First-principles data

r2SCAN with HSE06's shift predicts that a-Se-Ge-Sb (23 at.% Ge and 22 at.% Sb, balance Se) (remark: a learned potential made the glass) has a n(1550 nm) of 3.338.
r2SCAN+rVV10 gives a-Si22.8O61.4Ca15.7 (remark: a learned potential made the glass) a harmonic lattice specific heat C_V at 100 K of 0.293 J/g·K, a harmonic lattice specific heat C_V at 150 K of 0.445 J/g·K, a harmonic lattice specific heat C_V at 200 K of 0.564 J/g·K, a harmonic lattice specific heat C_V at 250 K of 0.658 J/g·K, a harmonic lattice specific heat C_V at room temperature of 0.733 J/g·K and a harmonic lattice specific heat C_V at 400 K of 0.842 J/g·K.
r2SCAN+rVV10 gives a-SiAlON (29.9 at.% Si, 10 at.% Al, 30.6 at.% O and 29.4 at.% N) (remark: a learned potential made the glass) a mass per unit volume of 2.84 g/cm3.
r2SCAN+rVV10 gives a-Zn-Ga-O (cation ratio Zn:Ga = 78:22) (remark: a learned potential made the glass; this method failed its lab check; its conductivities tend to be low) a k_AF (T = 100 K) of 0.467 W/(m·K), a k_AF (T = 150 K) of 0.589 W/(m·K), a k_AF (T = 200 K) of 0.668 W/(m·K), a k_AF (T = 250 K) of 0.720 W/(m·K), a k_AF (T = 400 K) of 0.799 W/(m·K) and a k_AF (T = 500 K) of 0.822 W/(m·K).
r2SCAN+rVV10 gives a-Se-Ge-In-Sb (25 at.% Ge, 16 at.% In and 11 at.% Sb, balance Se) (remark: a learned potential made the glass; this method failed its lab check; its conductivities tend to be low) a k_AF (T = 600 K) of 0.200 W/(m·K).
r2SCAN+rVV10 predicts that a-Si0.457C0.543:H (30 at.% H, ρ = 2.002 g/cm³) (remark: a learned potential made the glass) has an elastic modulus (E) of 120.984 GPa, a bond length averaged over all bonds of 1.893 Å, a per-atom formation energy of 0.075 eV per atom and a pressure P of -3.891 GPa.
r2SCAN with HSE06's shift predicts that a-Se-S-As (30 at.% S and 27 at.% As, balance Se) (remark: a learned potential made the glass; this method failed a lab check: Tauc gap, between like materials) has a calculated optical band gap (Tauc) of 1.703 eV.
HSE06 gives Gd on La's site in amorphous La2O3 (mean over sites) (remark: this method missed its lab check; a learned potential made the glass) a vertical CTL (+1 → 0) vs. VBM of 2.37 eV and a +1 → 0 charge transition level below the conduction band bottom, atoms fixed in the relaxed structure of charge state +1 of 2.41 eV.
r2SCAN+rVV10 gives amorphous titanium tantalum aluminum oxide (Ti0.53Ta0.3Al0.17O2.065) (remark: a learned potential made the glass) a mass per unit volume of 5.25 g/cm3.
r2SCAN+rVV10 gives amorphous tantalum gallium hafnium oxide (Ta0.56Ga0.3Hf0.14O2.13) (remark: a learned potential made the glass; this method failed its lab check; its conductivities tend to be low) a k_AF (T = 600 K) of 0.786 W/(m·K).
r2SCAN+rVV10 predicts that a-Te-Ge-Sb-Ag (23 at.% Ge, 11 at.% Sb and 10 at.% Ag, balance Te) (remark: a learned potential made the glass) has a mass per unit volume of 5.94 g/cm3.
r2SCAN+rVV10 gives a-Nb-Hf-O (cation ratio Nb:Hf = 76:24) (remark: a learned potential made the glass) a harmonic lattice specific heat C_V at 500 K of 0.490 J/g·K and a harmonic lattice specific heat C_V at 600 K of 0.508 J/g·K.
r2SCAN+rVV10 gives a-Se-Ge-In (36 at.% Ge and 5 at.% In, balance Se) (remark: a learned potential made the glass; this method failed its lab check; its conductivities tend to be low) a k_AF (T = 600 K) of 0.181 W/(m·K).
r2SCAN+rVV10 predicts that a-SiMgON (37.2 at.% Si, 5.6 at.% Mg, 11.4 at.% O and 45.7 at.% N) (remark: a learned potential made the glass; this method failed its lab check; its conductivities tend to be low) has an Allen-Feldman thermal conductivity at room temperature of 1.31 W/(m·K) and a thermal diffusivity κ/(ρc) at room temperature of 0.631 mm²/s.
r2SCAN+rVV10 gives amorphous Ta58Y37Hf5 oxide (remark: a learned potential made the glass; this method failed its lab check; its conductivities tend to be low) a k_AF (T = 600 K) of 0.881 W/(m·K).
r2SCAN+rVV10 predicts that amorphous silicon boron aluminum oxide (Si0.57B0.24Al0.19O1.785) (remark: a learned potential made the glass; the cells have voids) has a mass per unit volume of 2.24 g/cm3.
HSE06 gives a substitutional silicon impurity at the oxygen site (Si_O) in a-In2O3 (site-averaged) (remark: this method failed its lab check; a learned potential made the glass; only 1 of 5 sites gave a value) a (0/2+) transition level above the valence band of 2.77 eV and a (0/2+) transition level below the conduction band of -0.85 eV.
r2SCAN gives amorphous titanium aluminum hafnium strontium oxide (Ti0.3Al0.29Hf0.25Sr0.16O1.695) (remark: a learned potential made the glass) a dielectric constant κ (static) of 15.054.
r2SCAN with HSE06's shift predicts that a-Te-Sb-Ga (32 at.% Sb and 28 at.% Ga, balance Te) (remark: a learned potential made the glass) has a n(1550 nm) of 4.404.
r2SCAN+rVV10 gives amorphous Ge26Sn10Se64 (remark: a learned potential made the glass; this method failed its lab check; its conductivities tend to be low) a k_AF (T = 100 K) of 0.135 W/(m·K), a k_AF (T = 150 K) of 0.145 W/(m·K), a k_AF (T = 200 K) of 0.149 W/(m·K), a k_AF (T = 250 K) of 0.151 W/(m·K), a k_AF (T = 400 K) of 0.153 W/(m·K) and a k_AF (T = 500 K) of 0.154 W/(m·K).
r2SCAN+rVV10 predicts that amorphous Si62Al26Li12 oxide (remark: a learned potential made the glass) has a harmonic lattice specific heat C_V at 500 K of 1.02 J/g·K and a harmonic lattice specific heat C_V at 600 K of 1.09 J/g·K.
HSE06 gives amorphous silicon yttrium tantalum oxide (Si0.57Y0.33Ta0.1O1.885) (remark: a learned potential made the glass) a calculated band gap E_g including band-tail states of 5.758 eV.
r2SCAN+rVV10 gives amorphous In47Zn27Zr16Ga10 oxide (remark: a learned potential made the glass) a harmonic lattice specific heat C_V at 100 K of 0.187 J/g·K, a harmonic lattice specific heat C_V at 150 K of 0.272 J/g·K, a harmonic lattice specific heat C_V at 200 K of 0.336 J/g·K, a harmonic lattice specific heat C_V at 250 K of 0.382 J/g·K, a harmonic lattice specific heat C_V at room temperature of 0.414 J/g·K and a harmonic lattice specific heat C_V at 400 K of 0.455 J/g·K.
HSE06 predicts that Tl on Si's site in amorphous SiO2 (mean over sites) (remark: this method failed its lab check; a learned potential made the glass; HSE06 spreads holes too much in silica) has a (−/0) acceptor level above the valence band of 2.08 eV, a (−/0) acceptor level below the conduction band of 5.42 eV, a (2−/−) double acceptor level above the valence band of 6.48 eV and a (2−/−) double acceptor level below the conduction band of 1.02 eV.
r2SCAN predicts that a-Ge-S-Te (36 at.% S and 28 at.% Te, balance Ge) (remark: a learned potential made the glass) has a dielectric constant κ (static) of 12.475.
r2SCAN+rVV10 predicts that amorphous tin gallium indium zinc oxide (Sn0.28Ga0.27In0.27Zn0.18O1.55) (remark: a learned potential made the glass) has a mass per unit volume of 6.22 g/cm3.
r2SCAN+rVV10 gives amorphous silicon lanthanum aluminum oxide (Si0.4La0.37Al0.23O1.7) (remark: a learned potential made the glass; this method failed its lab check; its conductivities tend to be low) a k_AF (T = 600 K) of 0.793 W/(m·K).
r2SCAN+rVV10 gives amorphous Si68Al32 oxynitride with 49% N (remark: a learned potential made the glass) a Cahill-Pohl minimum thermal conductivity at room temperature of 1.4 W/(m·K), a Cahill–Pohl κ_min in the high-temperature limit of 1.9 W/(m·K), a longitudinal sound speed c_L of 8.28 km/s and a shear wave velocity of 4.74 km/s.
r2SCAN+rVV10 predicts that a-As-Se-Ge-Ga (31 at.% Se, 26 at.% Ge and 12 at.% Ga, balance As) (remark: a learned potential made the glass) has a high-frequency relative permittivity (ε_∞) of 11.0 and a static dielectric constant κ of 15.3.
r2SCAN+rVV10 gives amorphous Al70Hf30 oxynitride with 32% N (remark: a learned potential made the glass) a harmonic lattice specific heat C_V at 500 K of 0.544 J/g·K and a harmonic lattice specific heat C_V at 600 K of 0.570 J/g·K.
r2SCAN predicts that a-Ta3Si2 (remark: a learned potential made the glass; this method failed its lab check) has a sum of electronic and vibrational thermal conductivities at room temperature of 4.23 W/(m·K), a thermal conductivity due to electrons at room temperature of 3.80 W/(m·K) and a vibrational thermal conductivity at room temperature of 0.42 W/(m·K).
r2SCAN+rVV10 predicts that a-Si0.581N0.419:H (26 at.% H, ρ = 2.597 g/cm³) (remark: a learned potential made the glass) has an elastic modulus (E) of 152.909 GPa, a bond length averaged over all bonds of 1.875 Å, a per-atom formation energy of -0.483 eV per atom and a pressure P of 4.908 GPa.